Computed values

SrNi2As2 in P4/nmm
functional: r2SCAN
enthalpy of formation: -0.70 eV/atom

GaGeLa in #109
functional: r2SCAN
enthalpy of formation: -0.85 eV/atom

NiIn2GaO6 in Amm2
functional: r²SCAN+U
enthalpy of formation: -1.70 eV/atom

O$_6$ReSr$_2$Tc in #225
functional: r2SCAN
enthalpy of formation: -2.37 eV/atom

RbSbF6 in R-3
functional: r2SCAN
enthalpy of formation: -2.79 eV/atom

CuFeMn$_2$Pd$_6$ in #119
functional: r2SCAN
enthalpy of formation: -0.28 eV/atom

TiBr3 in R-3
functional: r²SCAN+rVV10
enthalpy of formation: -1.44 eV/atom
experiment: formation enthalpy -551.9 kJ/mol, or -1.43 eV/atom (trigonal, 298 K)

CoKO$_2$ in #33
functional: r2SCAN
enthalpy of formation: -1.45 eV/atom

AuCr$_2$Pt in #123
functional: PBE
enthalpy of formation: -0.12 eV/atom

Ge$_2$Lu$_2$Mg in #127
functional: r2SCAN
enthalpy of formation: -0.79 eV/atom

PSn$_3$Zr$_5$ in #193
functional: r2SCAN
enthalpy of formation: -0.93 eV/atom

TiCo2Zn in Fm-3m
functional: PBE
enthalpy of formation: -0.35 eV/atom

Fe8NiRh in P1
functional: r2SCAN
enthalpy of formation: -0.07 eV/atom

AuCuScSi$_2$ in #119, NSP calculation
functional: r2SCAN
enthalpy of formation: -0.48 eV/atom

Cl$_6$Cs$_2$Fe in #139
functional: r²SCAN+rVV10
enthalpy of formation: -1.64 eV/atom

Ni$_8$O$_{17}$Rb$_9$ in #44
functional: r²SCAN+U
enthalpy of formation: -1.19 eV/atom